With r2SCAN meta-GGA, we obtain for an O atom (bonded to 2 Ga and 1 Zn; 3.70 Å from the defect) at an O vacancy (charge 0; the missing O was bonded to 3 Ga; nearest metals Ga at 1.4 Å, Ga at 2.2 Å, Ga at 2.8 Å, Zn at 3.3 Å and Ga at 3.3 Å) in non-crystalline Ga-Zn oxide of metal composition Ga:Zn = 2:1 (remark: such values missed their lab check; a learned potential made the glass) a nuclear quadrupole coupling constant C_Q of ¹⁷O of 5.75 MHz and an EFG asymmetry parameter η of 0.16.